Simulation summary

At the r2SCAN level, Ti2Te3(010) in No. 12 (7.5 Å thick film) shows a calculated E_gap of 0.18 eV.